First-principles data

Q: What does HSE06 give for W_Hf–Al_Zr in HZO (HfZrO4) in Pc (polar orthorhombic phase, Hf and Zr in alternate (001) planes, charge 0, spin 1/2, about C1 symmetry, nucleus: O with 1 W at 1.91 Å, 1 Hf at 2.23 Å and 1 Zr at 2.23 Å, 1.91 Å from the atom with the most spin)?
A: The isotropic ¹⁷O hyperfine coupling a is 1.35 MHz, the axial ¹⁷O hyperfine coupling b (A∥ = a + 2b) is -5.86 MHz, the quadrupole coupling eQVzz/h of ¹⁷O is 3.13 MHz, the field-gradient asymmetry η is 0.41, the net spin on the atom (in its Voronoi cell) is 0.032 electrons and the net p spin on the atom (in its PAW sphere) is 0.007 electrons.

Q: What does rev-vdW-DF2 give for the reaction Zr(CH3O)(MeCp)2(CH3)* → Zr(CH3O)(MeCp)(CH3)* + (MeCp)* on Al-terminated D023-ZrAl3(110) (remark: this method puts whole depositions too far uphill)?
A: The reaction energy (each species adsorbed separately) is -0.72 eV.

Task: estimate the DD-RSH-CAM result for the point defect C_F in fluorite calcium fluoride.
Answer: distance from the C atom to its nearest neighbour, Ca (charge -3) 2.20 Å and displacement of the C atom from the lattice site (charge -3) 0.00 Å

Task: estimate the harmonic transition-state theory on r2SCAN+rVV10//rev-vdW-DF2 result for the reaction NbF5* → NbF4* + F* on Si-terminated NbSi2(10-12) precovered with 13.7 Si per nm² (1.53 nm² cell) (remark: the same calculation in rev-vdW-DF2 missed its lab check on clean surfaces' barriers; a ligand has nearly left the adsorbed molecule; the layer has a lower arrangement that the search missed; may be too fast, as any rise to the separated fragments isn't counted).
Answer: log10 of the forward rate constant in s⁻¹ (200 °C) 12.1, log10 of the forward rate constant in s⁻¹ (300 °C) 12.2 and log10 of the forward rate constant in s⁻¹ (400 °C) 12.2

Q: What does rev-vdW-DF2 give for the surface reaction SiCl4* ⟶ SiCl3* + Cl* over Si-terminated MnP-type RhSi (011) (b < a < c) bearing 12.6 Si per nm² of precoverage (A = 1.58 nm²) (remark: the search may have missed a lower arrangement of the layer; the saddle is mainly another motion than the bond's breaking)?
A: The Si-Cl distance in the transition state (breaking bond) is 2.18 Å, the magnitude of the transition state's imaginary frequency (rigid slab) is 32 cm-1, the net Bader charge on the adsorbate in the transition state is -0.47 e and the zero-point correction to the forward barrier is -0.03 eV.

Task: estimate the r2SCAN+rVV10 result for the ligand transfer F* + SOCl2 → Cl* + SOFCl, which hands Cl to a top Zn atom (originally bonded to 5 F) on (110) surface of ZnF2 (cell area 1.65 nm²) (remark: not checked against measurements).
Answer: adsorption energy before reaction (negative if bound) -1.14 eV, reaction energy (from the separated reactants to the separated products) -0.16 eV, reaction energy (from the separated reactants to the adsorbed products, before desorption) -0.52 eV, desorption energy of the gaseous product 0.36 eV and reaction energy (from the separated reactants to the separated products, in the surface's lowest form found) -0.31 eV

Q: What does r2SCAN ΔSCF on r2SCAN+rVV10 geometries give for a C atom (bonded to 3 H and C; 3.5 Å above the adsorbate-free surface's top heavy atom; one of 2 alike) of intact adsorbed dicobalt hexacarbonyl tert-butylacetylene on adsorbate-free Cu(111) (coverage 0.67 × 10¹⁴ cm⁻²) (remark: its lab check passed, but had no case like this; partly dissociated, with a bond stretched by over 18%)?
A: The core-level C 1s binding energy (from the Fermi level, calibrated to one measured line) is 283.99 eV.

Q: What does rev-vdW-DF2 give for the reaction Ru(PhEt)(chd)* → Ru(chd)* + PhEt* on Ru(0001) precovered with 7.5 CO per nm² (1.59 nm² cell, PhEt: ethylbenzene, chd: 1,3-cyclohexadiene) (remark: this method missed its lab check on clean surfaces' barriers; DFT didn't follow the whole path; the saddle is mainly another motion than the bond's breaking)?
A: The activation barrier from the adsorbed reactant is 1.16 eV.

Task: estimate the r2SCAN with semicore states result for an O atom (bonded to 1 In, 1 Ga and 1 Zn at 1.81 to 2.16 Å) in amorphous In-Ga-Zn oxide (In:Ga:Zn = 2:1:3) (defect-free, quenched sample 5) (remark: such values missed their lab check; a learned potential made the glass).
Answer: quadrupole coupling C_Q of ¹⁷O 4.13 MHz

Q: What does HSE06 on r2SCAN geometries give for a Zn atom (bonded to 4 O; 3.67 Å from the defect) at an O vacancy holding one H (charge +1; as H on metal; the missing O was bonded to 4 Zn; nearest metals Zn at 1.9 Å, Zn at 2.0 Å, Zn at 2.1 Å, Zn at 2.7 Å and Zn at 3.4 Å) in amorphous In-Zn-O with In:Zn = 1:3 (remark: such values missed their lab check; a learned potential made the glass)?
A: The quadrupole coupling C_Q of ⁶⁷Zn is -13.9 MHz.

Q: What does CCSD(T)//ωB97X-D3(BJ) give for the gas-phase dissociative ionization e⁻ + BMe2(acac) → BMe2⁺ + acac + 2 e⁻ (acac: acetylacetonato) (remark: not checked against measurements)?
A: The thermochemical threshold energy at 0 K is 11.71 eV.

Task: estimate the HISS result for V_Ga–Ca_Ga in α-gallium nitride (total magnetic moment 1 μB for q = +1 and 0 μB for q = 0) (remark: the same atoms are lower as another defect; this method missed its lab check).
Answer: transition level above valence band (+1/0) 1.38 eV and transition level below conduction band (+1/0) 2.68 eV

Task: estimate the DD-PBE0 on HSE06 geometries result for the point defect Zn_Zr in monoclinic zirconia (charge -1, spin 1/2, about C1 symmetry, nucleus: Zn with 3 O at 2.00 to 2.05 Å, part of the defect, 2.6 Å from the atom with the most spin) (remark: this charge is never the stable one; the isotropic part lacks core polarization).
Answer: isotropic ⁶⁷Zn hyperfine coupling a -12.3 MHz and axial ⁶⁷Zn hyperfine coupling b (A∥ = a + 2b) 1.01 MHz

Task: estimate the B2GP-PLYP-D3(BJ)//ωB97X-D3(BJ) result for gaseous Ru(CO)(tBu-dad) (name: carbonyl(1,4-di-tert-butyl-1,4-diazabutadiene)ruthenium) (remark: not checked against measurements; a ground state's spin is unsure).
Answer: vertical ionization energy 6.63 eV, adiabatic ionization energy (the cation is rearranged) 6.36 eV, vertical electron affinity 0.15 eV and adiabatic electron affinity 0.65 eV

Task: estimate the HSE06 ΔSCF on r2SCAN+rVV10 geometries result for an O atom (bonded to H and O, and to Ti of the surface; donating an H bond to O) of intact adsorbed H2O2 on bare anatase TiO2(101) (coverage 0.86 per nm²) (remark: not checked against measurements; less sure, as electrons probably drifted into a level that the hole pulls down).
Answer: core-level O 1s binding-energy shift (relative to O bonded to H and O in gaseous H2O2) -0.91 eV

Q: What does PBEsol give for a single Nb adatom at a densely packed step edge of Ta(110)?
A: The distance to the nearest Ta atom (at the step's foot) is 2.56 Å, the Bader charge (at the step's foot) is -0.07 e and the magnitude of its Hirshfeld spin moment (at the step's foot) is 0.00 μB.

Q: What does B3LYP-D4/C-PCM give for the second transition state in the aqueous cleavage of the Si-H bond of Si(OSiH3)(SiH3)2-H (a cluster model of silicon's native oxide) by water (helped by NH3) (3 further explicit waters, etchant at 1 mol/L, associative path; at this point: Si-H breaks and H transfer)?
A: The Si-H distance (bond to the leaving group) is 2.046 Å and the magnitude of the imaginary frequency is 1055 cm-1.

Task: estimate the LAK on r2SCAN geometries result for a Zn atom (bonded to 4 O; 3.61 Å from the defect) at an O vacancy (charge +2; the missing O was bonded to 1 Ga and 2 Zn; nearest metals Zn at 1.9 Å, Ga at 2.4 Å, Zn at 2.4 Å, Ga at 2.7 Å and Zn at 2.8 Å) in amorphous Ga-Zn oxide (Ga:Zn = 1:1) (remark: such values missed their lab check; a learned potential made the glass).
Answer: quadrupole coupling C_Q of ⁶⁷Zn 15.9 MHz

Task: estimate the HSE06 result for the point defect Re_Si in zinc-blende SiGe in F-43m (an ordered alloy, charge 0, spin 1/2, about D2d symmetry, nucleus: Si with 4 Ge at 2.40 Å, 7.86 Å from the atom with the most spin, mean of 8 alike).
Answer: net spin on the atom (in its Voronoi cell) 0.001 electrons

Task: estimate the HISS result for V_O–Se complex near the a-SiO2/a-InGaZnO4 interface (0.8 Å from interface 1 on the amorphous InGaZnO4 side) (remark: one site in one model; includes a wider rearrangement of the stack; the same calculation in HSE06 missed its lab check).
Answer: transition level above valence band of amorphous InGaZnO4 (+4/+3) 1.67 eV and transition level above valence band of amorphous InGaZnO4 (+3/+2) 2.04 eV

Task: estimate the r2SCAN result for F on O's site in amorphous Ga2O3 (at an O site originally bonded to Ga at 1.84 Å, Ga at 1.84 Å, Ga at 1.91 Å, Fermi level at the conduction band minimum, against ½F2 and ½O2) (remark: a learned potential made the glass; not checked against measurements; one site in one model; may include the glass's own relaxation; includes a lasting rearrangement of the glass).
Answer: formation energy (charge +1) 0.07 eV

Q: What does PBEsol + transition-state theory with r2SCAN vibrations give for interstitial Si in Pd2Si in P-62m (remark: the same calculation in r2SCAN missed its lab check on diffusion in compounds; the vibrations may not be converged with the k-points; a lower path may exist; the crystal distorts easily, so it may depend on the cell; may be far off, as the crystal is nearly unstable)?
A: The log10 of the defect's own diffusion coefficient in cm²/s at 300 °C (in the basal plane) is -27.2.

Task: estimate the r2SCAN+rVV10 result for the reaction Si-O + NH3 → Si-NH2 + H-O of one molecule with one Si-O bond in glassy Zn2SiO4 (attack at Si with 4 O nearest neighbors, breaking a typical 1.64 Å bond to O, which has 1 Si and 2 Zn neighbors and bond angles of 121° and 125° with that bond) (remark: this method missed its lab check on reaction energies; a learned potential made the glass; other bonds change too; the search is unsure in glasses with a metal).
Answer: reaction energy (from the free gas and the empty glass, negative if favourable) 1.20 eV

Q: What does r2SCAN give for a Ga atom (bonded to 5 O; 3.49 Å from the defect) at an O vacancy holding one H (charge +1; as H on metal; the missing O was bonded to 2 In and 1 Ga; nearest metals Ga at 1.7 Å, In at 2.1 Å, In at 2.3 Å, Ga at 3.4 Å and Ga at 3.5 Å) in amorphous In-Ga-O with In:Ga = 1:2 (remark: not checked against measurements; a learned potential made the glass; without the cell's charged background, about 0.2 eV higher per unit of positive charge; with the core hole its sign may differ)?
A: The initial-state Ga 1s binding-energy shift (relative to its element's mean in the defect-free film) is 0.25 eV and the initial-state Ga 1s binding-energy shift (relative to the same atom without the defect) is 0.19 eV.

Task: estimate the rev-vdW-DF2 result for the band of the Hf-O stretch of OH bonded to Ga and Hf (mixed with the Ga-O stretch of OH bonded to Ga and Hf; one mode per cell) at the reacting site after the step O-H* + GaEt3 → O-GaEt2* + C2H6 on hydroxylated monoclinic HfO2(-111), with 2.3 terminal OH and 2.3 bridging OH per nm² (1.3 nm² cell) (remark: not checked against measurements; the product may have lower forms; less sure, as it couples to atoms that were held).
Answer: infrared intensity (per cell, field normal to the surface) 5.3 km/mol

Task: estimate the r2SCAN result for C diffusing interstitially in nickel disilicide (NiSi2) in Fm-3m (at the highest-energy saddle point for 3D diffusion, C coordinated by 2 Si and 2 Ni).
Answer: Bader charge of C -2.12 e and Bader volume of C 12.7 Å³

Q: What does r2SCAN give for an O atom (bonded to 1 In and 2 Ga; 2.91 Å from the defect) at an O vacancy holding one H (charge +1; as H on metal; the missing O was bonded to 1 In, 2 Ga and 1 Zn; nearest metals Ga at 1.8 Å, In at 2.3 Å, Ga at 2.8 Å, Zn at 2.9 Å and Zn at 3.2 Å) in amorphous In-Ga-Zn oxide (In:Ga:Zn = 1:4:1) (remark: not checked against measurements; a learned potential made the glass; without the cell's charged background, about 0.2 eV higher per unit of positive charge; with the core hole its sign may differ)?
A: The initial-state O 1s binding-energy shift (relative to its element's mean in the defect-free film) is 0.31 eV and the initial-state O 1s binding-energy shift (relative to the same atom without the defect) is 0.39 eV.

Task: estimate the r2SCAN result for Cr diffusing interstitially in tantalum hemicarbide (Ta2C) in P-3m1 (remark: not checked against measurements).
Answer: migration barrier (within the (001) plane) 2.92 eV, upper bound on the migration barrier (in all three dimensions) 4.14 eV and solution energy at the highest saddle (against bulk Cr) 8.37 eV

Task: estimate the optB86b-vdW on r2SCAN geometries result for La migration by the vacancy mechanism in RuSi in Pm-3m (on Si's site, paired with a vacancy of Si) (remark: not checked against measurements).
Answer: solute-vacancy binding energy (positive if they attract) 0.12 eV

Q: What does r2SCAN+rVV10//rev-vdW-DF2 give for the reaction Pt(CH3)3(Cp)* → Pt(CH3)3* + (Cp)* on Si-terminated PtSi(011) (axes b < a < c) precovered with 3.8 CH3 per nm² (A = 1.58 nm²) (remark: the same calculation in rev-vdW-DF2 missed its lab check on clean surfaces' barriers; the barrier may be too high, as the path starts above the reactants' lowest state; the saddle has no imaginary mode on a rigid slab; further bonds break past the saddle)?
A: The activation barrier from the adsorbed reactant is 1.37 eV and the energy of the transition state relative to the gas-phase reactant is -0.56 eV.

Q: What does optB86b-vdW on r2SCAN geometries give for the point defect Pt_Sc in ScAl in Pm-3m (remark: not checked against measurements; may not be converged with the cell's size)?
A: The solution energy (against bulk Pt and bulk Sc) is -0.65 eV.

Task: estimate the PBEsol ΔSCF on r2SCAN+rVV10 geometries result for a C atom (in C2H5; bonded to 3 H and C) of reacted AlEt3 (split into C4H10AlF (with F from the slab, on F) and C2H5 (on Si)) on silicon (100) surface in the 2×1 reconstruction with one fluorine atom bonded to each dimer atom (coverage 0.85 × 10¹⁴ cm⁻²) (remark: not checked against measurements; other products may be lower).
Answer: core-level C 1s binding-energy shift (relative to C bonded to 3 H and C in gaseous AlEt3) -0.05 eV